Calculated properties

Crystal, Space group, Functional, Result
Zr2As5, Cmcm, r²SCAN+rVV10, occupation n_4d per Zr atom 3.0; centre of gravity of the occupied Zr 4d states with respect to the Fermi energy -2.65 eV; occupation n_4s per As atom 1.7; centre of gravity of the occupied As 4s states with respect to the Fermi energy -10.72 eV; occupation n_4p per As atom 3.4; centre of gravity of the occupied As 4p states with respect to the Fermi energy -3.10 eV
Y6AsTe3Se2, C2/m, r²SCAN+rVV10, mean net atomic charge of Y from Bader analysis 1.67 e; mean net atomic charge of As from Bader analysis -2.18 e; mean net atomic charge of Te from Bader analysis -1.47 e; mean net atomic charge of Se from Bader analysis -1.72 e
Cs2Np2O7, C2/m, DFT-r2SCAN, Np-site μ_spin magnitude (incl. SOC) 0.79 Bohr magnetons
CsTlY2S4, P-6m2, r²SCAN+rVV10, in-plane (ab) electron effective mass 0.52 m_0
Sc3Cu2Zn9, Immm, DFT-r2SCAN, position of the reflectivity dip 390 nm; dip reflectance 43 %
Cs6PdSb2, R-3m, DFT-HSE06, theoretical direct gap Eg^dir 0.74 eV; theoretical electronic band gap Eg with SOC included 0.37 eV; theoretical minimum direct band gap with spin-orbit coupling 0.58 eV
Ba2FeTiO6, Fm-3m, r²SCAN+U, volume 12.7 Å³ per atom
Rb2MgGeBr6, Fm-3m, r²SCAN+rVV10, principal EFG component Vzz at the Rb site 0.00 ×10²¹ V/m²; principal EFG component Vzz at the Mg site 0.00 ×10²¹ V/m²; principal EFG component Vzz at the Ge site 0.00 ×10²¹ V/m²; principal EFG component Vzz at the Br site 22.8 ×10²¹ V/m²; (Vxx − Vyy)/Vzz at the Br site 0.00; magnitude of CQ(Br) 170 MHz